Simulation summary

RuAu$_{3}$Al$_{4}$ (P4/mmm) was studied in MACE-MPA-0 (machine-learned potential) (remark: without LO-TO splitting), where its highest zone-center phonon equals 290 cm-1.
Within PET-MAD-S 1.6 (machine-learned potential), TaTiW4 (C2/m) (remark: without LO-TO splitting) is found to have a highest zone-center phonon of 259 cm-1.